Relaxed structures from a DFT study of C on Si's site near the interface of nitrided SiO2 on the polar faces of 4H-SiC

They can include metastable forms and reference structures, such as a clean host or a free molecule. Learned potentials proposed many of the starting structures, and made any amorphous part.

A periodic cell (C84H3N13O62Si121, charge +2), relaxed in HSE06:
283
Lattice="11.0972 0 0 -0.4268 11.089 0 -0.4669 -0.38 26.8402" pbc="T T T"
C 7.987 0.708 0.564
C 2.027 2.068 0.74
C 3.283 7.298 0.708
C 0.2 7.952 0.699
C 10.127 2.947 0.828
C 6.335 6.525 0.773
C 1.211 5.067 0.896
N 8.369 8.793 0.921
N 5.402 9.575 0.9
N 10.54 10.977 0.931
N 5.003 1.386 0.959
N 7.092 3.617 1.01
N 4.191 4.293 1.011
N 9.244 5.83 1.047
N 2.446 10.257 0.974
Si 9.725 1.142 1.325
Si 5.022 7.861 1.3
Si 1.987 8.556 1.344
Si 10.041 9.294 1.313
Si 7.1 10.017 1.272
Si 1.573 0.333 1.375
Si 6.68 1.91 1.368
Si 3.756 2.598 1.383
Si 0.762 3.34 1.445
Si 2.943 5.526 1.447
Si 8.042 7.084 1.426
Si 4.136 10.766 1.381
Si 8.773 4.143 1.456
Si 5.839 4.787 1.46
Si -0.165 6.256 1.488
C 9.677 1.142 3.236
C 4.987 7.781 3.222
C 1.986 8.504 3.249
C 10.118 9.246 3.233
C 7.124 10.038 3.209
C 1.572 0.388 3.272
C 6.705 1.865 3.269
C 3.708 2.602 3.284
C 0.742 3.344 3.319
C 8.827 4.096 3.33
C 5.851 4.837 3.334
C 2.877 5.573 3.322
C -0.125 6.295 3.347
C 7.974 7.064 3.307
C 4.137 10.742 3.272
Si 6.271 0.149 3.887
Si 3.284 0.88 3.894
Si 0.291 1.616 3.889
Si 8.402 2.361 3.903
Si 5.419 3.098 3.913
Si 2.449 3.839 3.927
Si 10.543 4.569 3.938
Si 7.552 5.336 3.94
Si 4.577 6.072 3.921
Si 1.585 6.795 3.921
Si 9.684 7.545 3.919
Si 6.692 8.306 3.869
Si 3.704 9.014 3.869
Si 0.716 9.746 3.874
Si 8.832 10.496 3.855
C 6.268 0.147 5.797
C 3.287 0.886 5.793
C 0.29 1.622 5.787
C 8.404 2.36 5.806
C 5.42 3.102 5.814
C 2.44 3.845 5.824
C 10.544 4.576 5.829
C 7.552 5.331 5.83
C 4.57 6.072 5.818
C 1.581 6.801 5.822
C 9.684 7.542 5.817
C 6.688 8.29 5.784
C 3.704 9.015 5.785
C 0.719 9.747 5.778
C 8.828 10.492 5.773
Si 1.576 0.386 6.359
Si 9.684 1.123 6.393
Si 6.697 1.868 6.415
Si 3.715 2.607 6.417
Si 0.73 3.343 6.411
Si 8.829 4.09 6.417
Si 5.843 4.833 6.427
Si 2.865 5.574 6.429
Si -0.129 6.309 6.422
Si 7.971 7.06 6.421
Si 4.988 7.795 6.416
Si 2.001 8.529 6.411
Si 10.111 9.268 6.4
Si 7.118 10.005 6.403
Si 4.133 10.74 6.403
C 1.579 0.389 8.239
C 9.688 1.123 8.301
C 6.696 1.873 8.315
C 3.711 2.608 8.326
C 0.731 3.342 8.319
C 8.828 4.093 8.307
C 5.837 4.831 8.326
C 2.86 5.575 8.329
C -0.131 6.308 8.318
C 7.973 7.059 8.324
C 4.982 7.792 8.314
C 1.996 8.536 8.325
C 10.114 9.271 8.309
C 7.113 10.002 8.306
C 4.126 10.743 8.321
Si -0.102 -0.095 8.87
Si 7.973 0.633 8.913
Si 4.993 1.377 8.939
Si 2.006 2.084 8.875
Si 10.103 2.859 8.894
Si 7.123 3.603 8.932
Si 1.154 5.079 8.925
Si 9.256 5.819 8.93
Si 6.26 6.562 8.941
Si 3.279 7.307 8.947
Si 0.288 8.032 8.936
Si 8.403 8.789 8.934
Si 5.401 9.508 8.944
Si 2.407 10.268 8.901
Si 4.133 4.336 8.952
C 0.114 -0.033 10.831
C 8.007 0.63 10.806
C 5.007 1.379 10.842
C 1.956 1.87 10.838
C 10.105 2.859 10.784
C 7.132 3.607 10.832
C 1.159 5.042 10.831
C 9.26 5.816 10.834
C 6.257 6.565 10.841
C 0.275 8.017 10.84
C 8.431 8.826 10.835
C 4.108 4.311 10.864
C 3.249 7.34 10.851
C 5.355 9.519 10.852
C 2.239 10.42 10.885
C 1.577 0.392 11.035
Si 0.721 3.291 11.333
Si 9.731 1.13 11.357
Si 6.721 1.882 11.438
Si 8.844 4.089 11.427
Si 7.985 7.075 11.431
Si 7.095 10.013 11.448
Si 3.698 2.546 11.476
Si 5.85 4.827 11.472
Si 2.851 5.588 11.459
Si -0.135 6.294 11.46
Si 4.966 7.778 11.492
Si 1.93 8.561 11.493
Si 10.173 9.304 11.472
Si 4.078 10.783 11.484
C 9.689 1.088 13.248
C 0.735 3.185 13.202
C 6.715 1.883 13.305
C 7.99 7.068 13.293
C 7.089 10 13.331
C 3.723 2.588 13.398
C 8.889 4.057 13.353
C 5.903 4.835 13.381
C 2.855 5.56 13.358
C -0.129 6.309 13.38
C 4.961 7.735 13.412
C 1.959 8.489 13.374
C 10.13 9.316 13.383
C 4.117 10.729 13.378
Si 0.338 1.435 13.566
Si 2.433 3.841 13.83
C 1.62 0.342 13.869
Si 8.433 2.34 13.91
Si 10.601 4.573 13.855
Si 7.638 5.351 13.922
Si 3.672 8.986 13.946
Si 8.78 10.494 13.93
Si 6.261 0.165 13.957
Si 5.474 3.13 14.009
Si 4.575 5.985 14.049
Si 9.657 7.605 13.956
Si 6.684 8.267 13.97
Si 3.34 0.879 14.122
Si 1.57 6.738 14.084
Si 0.723 9.691 14.166
C 0.848 3.72 14.789
H 6.706 8.265 15.449
O 8.494 2.157 15.533
H 0.647 2.95 15.537
O 7.949 5.446 15.523
O 3.47 8.909 15.56
O 8.587 10.717 15.553
N 6.36 0.43 15.686
O 3.728 1.005 15.708
O 4.526 5.649 15.668
N 9.501 7.755 15.662
N 5.447 3.125 15.754
N 1.635 6.731 15.849
N 0.741 9.326 15.874
Si 7.983 0.74 16.195
Si 5.152 1.496 16.339
Si 2.143 8.361 16.325
Si 8.992 6.296 16.43
O 10.363 5.391 16.626
Si 5.026 4.505 16.744
Si -0.624 8.717 16.742
Si 0.609 6.186 17.182
O 6.122 5.211 17.699
O -0.001 7.591 17.73
O 7.97 0.871 17.762
O 3.932 3.91 17.814
O 8.247 6.739 17.752
O 2.614 8.293 17.834
O 5.025 1.565 17.945
O 9.781 9.648 17.853
Si 6.891 6.359 18.541
O 1.141 5.588 18.606
O 5.994 7.695 18.682
O 0.294 0.627 18.811
Si 4.024 2.579 18.765
O 2.566 1.909 18.887
Si 10.026 10.457 19.236
Si 7.638 0.382 19.271
O 6.038 10.348 19.283
O 2.059 10.351 19.294
Si 2.482 8.796 19.357
Si 1.752 0.689 19.527
Si 5.555 8.851 19.735
O 9.01 -0.262 19.776
O 7.445 5.807 19.937
Si 0.682 6.328 20.037
O 3.964 8.767 19.977
O 7.42 1.724 20.127
O 10.145 6.182 20.122
O 1.438 7.785 20.078
O 4.584 2.815 20.243
O -0.362 9.813 20.575
O 8.921 3.873 20.85
Si 8.807 5.498 20.765
O 1.485 0.834 21.127
O 6.248 8.482 21.131
Si 7.909 2.701 21.338
O 1.19 5.631 21.409
Si 5.116 2.623 21.76
Si 0.235 10.694 21.83
O 6.538 3.387 21.878
O 5.43 1.084 22.171
O 8.57 6.103 22.23
O 7.651 10.411 22.172
O 8.624 1.839 22.506
Si 6.636 9.212 22.503
O 10.554 0.121 22.748
O 3.992 3.132 22.779
O 1.264 9.93 22.817
Si 8.993 0.344 23.007
Si 1.295 5.77 23.014
O 5.345 9.822 23.246
O 7.344 8.145 23.436
Si 5.294 0.238 23.544
Si 7.733 6.596 23.5
O 2.343 6.912 23.462
O 1.836 4.366 23.564
O 6.4 5.7 23.698
O -0.091 6.117 23.759
O 3.739 0.207 23.899
Si 3.19 3.668 24.061
Si 2.04 10.363 24.178
O 8.65 0.031 24.576
O 4.582 7.32 24.708
O 6.157 0.862 24.787
O 4.198 4.687 24.808
Si 5.293 5.869 24.849
O 8.642 6.538 24.816
Si 2.986 7.523 24.803
O 2.55 9.051 24.946
O 1.518 0.144 25.149
O 2.656 2.543 25.096
Si 10.127 6.055 25.112
O -0.047 2.176 25.243
O 8.277 2.374 25.379
Si 7.616 0.87 25.515
O 9.981 4.482 25.507
Si 1.431 1.664 25.697
Si 9.738 2.922 25.845
O 2.535 6.716 26.15
O 6.111 5.879 26.239
O -0.301 7.145 26.153
H 0.783 4.694 26.647

A periodic cell (C84H3N13O62Si121), relaxed in HSE06:
283
Lattice="11.0972 0 0 -0.4268 11.089 0 -0.4669 -0.38 26.8402" pbc="T T T"
C 7.991 0.699 0.568
C 2.036 2.061 0.733
C 3.29 7.291 0.712
C 0.206 7.942 0.701
C 10.133 2.938 0.827
C 6.338 6.515 0.772
C 1.217 5.059 0.892
N 8.376 8.785 0.919
N 5.409 9.564 0.9
N 10.547 10.968 0.926
N 5.011 1.376 0.958
N 7.099 3.606 1.005
N 4.198 4.284 1.004
N 9.25 5.821 1.04
N 2.454 10.248 0.969
Si 9.733 1.132 1.334
Si 5.029 7.853 1.312
Si 10.048 9.285 1.322
Si 7.106 10.006 1.284
Si 1.581 0.323 1.382
Si 6.686 1.9 1.381
Si 3.764 2.588 1.391
Si 0.769 3.331 1.45
Si 8.048 7.074 1.43
Si 1.994 8.548 1.355
Si 4.143 10.756 1.392
Si 8.779 4.134 1.464
Si 5.846 4.776 1.465
Si 2.949 5.516 1.452
Si -0.159 6.248 1.494
C 9.686 1.131 3.236
C 4.995 7.772 3.223
C 1.994 8.495 3.249
C 10.128 9.236 3.231
C 7.131 10.028 3.21
C 1.581 0.378 3.27
C 6.714 1.854 3.27
C 3.716 2.591 3.283
C 0.75 3.332 3.314
C 8.835 4.085 3.328
C 5.859 4.826 3.329
C 2.885 5.564 3.318
C -0.118 6.286 3.344
C 7.98 7.055 3.303
C 4.144 10.731 3.275
Si 6.278 0.138 3.902
Si 3.291 0.869 3.91
Si 0.302 1.604 3.902
Si 8.411 2.349 3.914
Si 5.428 3.087 3.923
Si 2.457 3.828 3.934
Si 10.553 4.558 3.946
Si 7.56 5.327 3.945
Si 4.586 6.062 3.926
Si 1.594 6.787 3.93
Si 9.692 7.538 3.928
Si 6.701 8.297 3.881
Si 3.711 9.004 3.884
Si 0.724 9.736 3.889
Si 8.841 10.485 3.867
C 6.275 0.135 5.801
C 3.293 0.873 5.8
C 0.302 1.606 5.789
C 8.417 2.345 5.805
C 5.432 3.09 5.812
C 2.451 3.833 5.817
C 10.556 4.564 5.825
C 7.561 5.322 5.822
C 4.583 6.062 5.809
C 1.591 6.793 5.817
C 9.691 7.538 5.813
C 6.697 8.281 5.786
C 3.712 9.003 5.789
C 0.729 9.733 5.783
C 8.839 10.477 5.771
Si 1.584 0.368 6.393
Si 9.698 1.104 6.412
Si 6.71 1.856 6.431
Si 3.725 2.596 6.433
Si 0.743 3.327 6.429
Si 8.838 4.081 6.42
Si 5.854 4.822 6.435
Si 2.879 5.564 6.427
Si -0.124 6.302 6.424
Si 7.981 7.049 6.432
Si 4.996 7.783 6.428
Si 2.01 8.517 6.439
Si 10.122 9.261 6.429
Si 7.13 9.997 6.418
Si 4.138 10.727 6.429
C 1.587 0.361 8.257
C 9.706 1.096 8.294
C 6.714 1.859 8.318
C 3.725 2.596 8.317
C 0.747 3.323 8.316
C 8.831 4.087 8.29
C 5.848 4.82 8.322
C 2.881 5.566 8.302
C -0.128 6.305 8.298
C 7.985 7.047 8.323
C 4.993 7.779 8.315
C 2.006 8.522 8.34
C 10.128 9.268 8.327
C 7.126 9.995 8.309
C 4.13 10.728 8.328
Si 8 0.625 8.94
Si 5.004 1.365 8.947
Si 2.031 2.035 8.921
Si 10.095 2.835 8.875
Si 7.134 3.592 8.943
Si 1.17 5.088 8.895
Si 9.272 5.804 8.939
Si 6.272 6.548 8.949
Si 8.417 8.779 8.944
Si 5.415 9.497 8.948
Si -0.076 -0.098 8.962
Si 4.14 4.326 8.955
Si 3.287 7.287 8.96
Si 0.294 8.018 8.961
Si 2.405 10.26 8.977
C 10.085 2.835 10.719
C 1.176 5.076 10.749
C 8.032 0.627 10.833
C 5.012 1.369 10.833
C 2.002 1.866 10.811
C 7.142 3.6 10.833
C 9.275 5.801 10.837
C 6.273 6.55 10.842
C 8.432 8.808 10.832
C 5.383 9.497 10.843
C 0.096 -0.045 10.897
C 4.123 4.314 10.857
C 3.267 7.303 10.862
C 0.278 8.002 10.864
C 2.28 10.371 10.916
Si 0.742 3.279 11.137
C 1.599 0.383 11.438
Si 9.773 1.139 11.443
Si 6.723 1.871 11.439
Si 8.87 4.064 11.441
Si 8.001 7.059 11.433
Si 3.683 2.558 11.458
Si 5.859 4.816 11.479
Si 2.838 5.55 11.491
Si -0.114 6.257 11.492
Si 4.98 7.76 11.492
Si 1.959 8.541 11.485
Si 10.162 9.309 11.475
Si 7.112 10.008 11.45
Si 4.096 10.753 11.454
C 0.742 3.34 12.853
C 1.601 0.414 13.248
C 9.735 1.17 13.334
C 6.691 1.885 13.303
C 3.695 2.615 13.35
C 8.002 7.064 13.292
C 7.105 10.011 13.331
C 4.138 10.713 13.329
C 8.909 4.049 13.357
C 5.909 4.833 13.392
C 2.826 5.504 13.426
C -0.125 6.247 13.444
C 4.968 7.723 13.41
C 1.969 8.486 13.358
C 10.109 9.317 13.371
Si 0.382 1.819 13.82
Si 6.249 0.164 13.929
Si 3.321 0.887 13.923
Si 8.412 2.356 13.921
Si 2.22 3.73 13.871
Si -0.365 4.37 13.894
Si 7.672 5.336 13.917
Si 9.682 7.588 13.943
Si 3.684 8.989 13.912
Si 8.798 10.557 13.936
Si 5.422 3.126 13.978
Si 6.7 8.267 13.961
Si 0.723 9.762 13.992
Si 4.553 5.963 14.052
Si 1.569 6.74 14.075
C 0.761 3.256 15.159
H 6.715 8.261 15.44
O 7.972 5.473 15.527
O 3.492 8.96 15.533
O 3.587 0.961 15.562
O 8.371 2.19 15.558
O 8.519 10.743 15.566
N 6.266 0.416 15.67
N 5.341 3.098 15.738
O 4.549 5.675 15.691
N 9.509 7.805 15.652
N 1.635 6.833 15.85
N 0.739 9.479 15.756
Si 7.888 0.758 16.177
H 0.751 3.209 16.247
Si 4.998 1.455 16.253
Si 2.124 8.484 16.258
Si 8.998 6.35 16.419
Si 5.011 4.493 16.726
O 10.372 5.479 16.684
Si -0.609 8.821 16.657
Si 0.615 6.3 17.164
O 6.133 5.178 17.691
O 8.222 6.791 17.737
O 0.037 7.732 17.688
O 7.881 0.868 17.756
O 3.933 3.938 17.845
O 2.561 8.505 17.791
O 9.807 9.745 17.795
O 4.83 1.494 17.868
Si 6.881 6.351 18.51
O 1.154 5.699 18.594
Si 3.98 2.583 18.745
O 5.957 7.669 18.697
O 0.258 0.699 18.852
O 2.485 2.027 18.977
Si 10.011 10.493 19.207
Si 7.608 0.37 19.256
Si 2.447 8.893 19.337
O 6.007 10.338 19.305
O 2.057 10.461 19.392
Si 1.701 0.777 19.587
Si 5.518 8.839 19.73
O 8.552 10.803 19.75
O 7.449 5.807 19.914
Si 0.678 6.403 20.017
O 3.927 8.783 19.959
O 7.421 1.712 20.13
O 10.142 6.215 20.115
O 1.413 7.87 20.064
O 4.628 2.752 20.208
O -0.383 9.847 20.558
Si 8.807 5.507 20.739
O 8.926 3.878 20.839
O 6.188 8.471 21.144
O 1.402 0.897 21.186
Si 7.917 2.699 21.323
O 1.192 5.701 21.389
Si 5.13 2.599 21.733
Si 0.201 10.701 21.833
O 6.545 3.379 21.871
O 5.452 1.071 22.179
O 8.567 6.098 22.214
O 7.609 10.416 22.155
O 8.637 1.835 22.493
Si 6.609 9.207 22.5
O 3.996 3.115 22.744
O 10.517 0.059 22.782
O 1.255 9.936 22.8
Si 8.961 0.331 23.003
Si 1.296 5.787 22.995
O 5.341 9.817 23.283
O 7.35 8.145 23.416
O 1.847 4.369 23.503
Si 7.737 6.595 23.486
O 2.341 6.92 23.466
Si 5.293 0.239 23.557
O 6.404 5.701 23.691
O -0.086 6.106 23.757
O 3.731 0.216 23.88
Si 3.19 3.663 24.021
Si 2.035 10.367 24.16
O 8.606 0.016 24.568
O 4.585 7.318 24.692
O 6.138 0.873 24.806
O 4.196 4.684 24.769
Si 5.293 5.865 24.84
O 8.648 6.537 24.799
Si 2.991 7.529 24.803
O 2.557 9.059 24.927
O 1.518 0.146 25.134
O 2.643 2.551 25.063
Si 10.129 6.048 25.112
O -0.047 2.171 25.238
O 8.28 2.361 25.375
Si 7.603 0.865 25.531
O 9.975 4.472 25.496
Si 1.433 1.664 25.694
Si 9.738 2.913 25.85
O 2.546 6.723 26.147
O -0.298 7.137 26.148
O 6.1 5.869 26.232
H 0.788 4.686 26.643

A periodic cell (C84H3N13O62Si121, charge -2), relaxed in HSE06:
283
Lattice="11.0972 0 0 -0.4268 11.089 0 -0.4669 -0.38 26.8402" pbc="T T T"
C 7.988 0.707 0.548
C 2.029 2.067 0.724
C 3.287 7.297 0.7
C 0.203 7.951 0.689
C 10.129 2.945 0.814
C 6.333 6.526 0.763
N 5.004 1.384 0.934
C 1.213 5.067 0.874
N 8.371 8.79 0.897
N 5.405 9.57 0.88
N 2.448 10.255 0.948
N 10.543 10.975 0.904
N 7.093 3.616 0.983
N 4.194 4.292 0.983
N 9.245 5.831 1.019
Si 9.728 1.136 1.326
Si 5.024 7.861 1.311
Si 1.992 8.556 1.346
Si 10.041 9.294 1.313
Si 7.103 10.011 1.275
Si 1.575 0.328 1.373
Si 6.679 1.909 1.365
Si 3.76 2.597 1.383
Si 0.766 3.341 1.443
Si 2.945 5.522 1.443
Si 8.043 7.083 1.422
Si 4.138 10.763 1.382
Si 8.772 4.143 1.453
Si 5.84 4.786 1.454
Si -0.163 6.256 1.483
C 1.576 0.386 3.248
C 9.679 1.139 3.217
C 6.708 1.862 3.245
C 4.99 7.78 3.213
C 1.991 8.502 3.231
C 10.121 9.243 3.212
C 7.126 10.036 3.191
C 3.712 2.6 3.264
C 0.745 3.343 3.298
C 8.827 4.096 3.309
C 5.853 4.838 3.311
C 2.881 5.572 3.301
C -0.122 6.295 3.324
C 7.973 7.064 3.287
C 4.141 10.739 3.255
Si 6.275 0.147 3.89
Si 3.287 0.877 3.897
Si 0.296 1.612 3.889
Si 8.403 2.36 3.902
Si 5.428 3.096 3.911
Si 2.453 3.837 3.925
Si 10.544 4.569 3.935
Si 7.553 5.336 3.94
Si 4.58 6.071 3.923
Si 1.588 6.792 3.92
Si 9.685 7.542 3.918
Si 6.695 8.306 3.877
Si 3.706 9.014 3.878
Si 0.719 9.743 3.877
Si 8.835 10.492 3.857
C 6.277 0.145 5.778
C 3.291 0.881 5.773
C 0.297 1.613 5.762
C 8.407 2.358 5.781
C 5.435 3.102 5.787
C 2.447 3.84 5.798
C 10.545 4.577 5.801
C 7.553 5.332 5.812
C 4.577 6.071 5.801
C 1.585 6.793 5.796
C 9.682 7.538 5.79
C 6.691 8.29 5.776
C 3.706 9.012 5.775
C 0.723 9.74 5.756
C 8.833 10.484 5.753
Si 1.58 0.376 6.378
Si 9.691 1.12 6.394
Si 6.704 1.865 6.428
Si 3.73 2.601 6.415
Si 0.731 3.336 6.41
Si 8.831 4.089 6.416
Si 5.847 4.829 6.436
Si 2.871 5.569 6.428
Si -0.13 6.31 6.421
Si 7.976 7.058 6.431
Si 4.988 7.795 6.431
Si 1.997 8.521 6.425
Si 10.12 9.26 6.412
Si 7.126 10.008 6.418
Si 4.139 10.744 6.417
C 1.581 0.368 8.226
C 9.69 1.115 8.256
C 6.705 1.867 8.313
C 3.736 2.607 8.279
C 0.73 3.338 8.274
C 8.822 4.096 8.281
C 5.837 4.829 8.319
C 2.871 5.572 8.3
C -0.136 6.311 8.292
C 7.975 7.059 8.318
C 4.983 7.792 8.315
C 1.992 8.52 8.304
C 10.119 9.261 8.288
C 7.119 10.005 8.306
C 4.135 10.744 8.297
Si -0.106 -0.099 8.918
Si 7.999 0.637 8.943
Si 2.031 2.067 8.867
Si 10.094 2.841 8.865
Si 7.126 3.598 8.942
Si 1.158 5.086 8.897
Si 9.263 5.813 8.937
Si 8.417 8.794 8.949
Si 2.416 10.251 8.944
Si 4.99 1.372 8.952
Si 4.127 4.323 8.96
Si 6.262 6.56 8.953
Si 3.27 7.302 8.967
Si 0.289 8.032 8.953
Si 5.4 9.517 8.962
C 1.99 1.859 10.733
C 10.085 2.837 10.709
C 0.101 -0.037 10.817
C 8.033 0.639 10.833
C 4.991 1.373 10.849
C 7.132 3.604 10.83
C 1.161 5.062 10.753
C 9.265 5.81 10.83
C 6.259 6.562 10.845
C 8.434 8.823 10.84
C 4.103 4.304 10.864
C 3.245 7.321 10.868
C 0.274 8.019 10.857
C 5.363 9.522 10.861
C 2.256 10.392 10.851
C 1.581 0.382 11.029
Si 0.748 3.246 11.159
Si 6.712 1.872 11.447
Si 8.868 4.065 11.434
Si 7.996 7.073 11.436
Si 9.8 1.133 11.451
Si 3.637 2.535 11.502
Si 5.841 4.817 11.475
Si 2.823 5.555 11.49
Si -0.119 6.271 11.482
Si 4.959 7.78 11.498
Si 1.943 8.589 11.512
Si 10.18 9.346 11.496
Si 7.109 10.026 11.461
Si 4.042 10.765 11.505
C 0.744 3.284 12.883
C 9.753 1.182 13.339
C 6.69 1.891 13.316
C 8.903 4.058 13.345
C 7.998 7.069 13.301
C 7.109 10.025 13.347
C 3.671 2.598 13.425
C 5.894 4.835 13.382
C 2.816 5.516 13.419
C -0.135 6.253 13.422
C 4.958 7.736 13.417
C 1.939 8.516 13.407
C 10.134 9.323 13.412
C 4.1 10.738 13.411
Si 8.43 2.358 13.908
Si 2.2 3.745 13.896
Si -0.362 4.38 13.877
Si 7.656 5.333 13.904
Si 3.659 8.994 13.947
Si 8.829 10.566 13.934
Si 6.246 0.171 13.955
Si 0.4 1.816 13.987
Si 5.414 3.126 13.985
Si 4.542 5.972 14.038
Si 9.688 7.592 13.951
Si 6.694 8.278 13.96
C 1.552 0.449 14.055
Si 1.55 6.736 14.073
Si 3.269 0.888 14.164
Si 0.719 9.81 14.183
C 0.715 3.4 15.192
H 6.713 8.266 15.442
O 7.923 5.441 15.529
O 8.436 2.201 15.556
O 3.48 8.871 15.578
O 8.599 10.733 15.582
N 6.37 0.424 15.704
O 4.551 5.681 15.687
N 9.511 7.733 15.68
O 3.757 1.008 15.755
N 5.451 3.135 15.757
N 1.612 6.716 15.872
N 0.737 9.313 15.913
Si 7.989 0.762 16.172
Si 5.174 1.506 16.326
H 0.703 3.426 16.28
Si 2.129 8.348 16.306
Si 8.973 6.284 16.418
Si 5.019 4.504 16.714
O 10.316 5.388 16.733
Si -0.614 8.691 16.744
Si 0.588 6.181 17.175
O 6.096 5.184 17.737
O 8.217 6.745 17.747
O 7.989 0.877 17.762
O 3.922 3.922 17.816
O 0 7.584 17.781
O 2.619 8.287 17.835
O 9.76 9.611 17.876
O 5.064 1.584 17.958
Si 6.873 6.349 18.519
O 1.143 5.583 18.619
Si 4.036 2.586 18.732
O 5.972 7.685 18.694
O 0.293 0.618 18.809
O 2.58 1.908 18.901
Si 7.647 0.389 19.244
Si 10.016 10.448 19.217
Si 2.482 8.792 19.336
O 2.058 10.349 19.322
O 6.053 10.344 19.298
Si 1.752 0.689 19.508
Si 5.547 8.851 19.724
O 9.018 -0.233 19.795
O 7.429 5.821 19.94
Si 0.676 6.345 20.007
O 3.96 8.783 19.989
O 7.407 1.721 20.128
O 10.135 6.201 20.135
O 1.45 7.792 20.103
O 4.576 2.828 20.235
O -0.377 9.811 20.576
Si 8.795 5.51 20.744
O 8.911 3.881 20.845
O 1.469 0.845 21.116
O 6.235 8.478 21.133
Si 7.903 2.7 21.321
O 1.17 5.637 21.395
Si 5.111 2.621 21.734
Si 0.228 10.7 21.808
O 6.535 3.381 21.881
O 5.426 1.082 22.157
O 8.562 6.098 22.225
O 7.651 10.406 22.173
O 8.626 1.84 22.492
Si 6.631 9.21 22.494
O 10.553 0.119 22.747
O 3.992 3.124 22.77
O 1.263 9.941 22.8
Si 8.992 0.346 22.999
Si 1.278 5.776 22.992
O 5.347 9.828 23.246
O 2.319 6.921 23.45
O 7.337 8.142 23.431
Si 5.298 0.246 23.535
O 1.834 4.373 23.539
Si 7.729 6.592 23.492
O 6.396 5.696 23.686
O -0.104 6.111 23.748
O 3.742 0.214 23.886
Si 3.183 3.669 24.042
Si 2.039 10.373 24.159
O 8.646 0.032 24.566
O 4.572 7.322 24.645
O 6.164 0.873 24.769
O 4.19 4.693 24.782
Si 5.283 5.876 24.833
O 8.637 6.535 24.805
Si 2.979 7.527 24.785
O 2.552 9.058 24.916
O 1.516 0.153 25.123
O 2.645 2.545 25.07
Si 10.123 6.052 25.111
O -0.047 2.176 25.225
O 8.282 2.371 25.357
Si 7.618 0.869 25.521
O 9.975 4.474 25.478
Si 1.427 1.666 25.697
Si 9.738 2.917 25.846
O 2.553 6.723 26.131
O -0.299 7.147 26.131
O 6.092 5.906 26.217
H 0.788 4.694 26.626
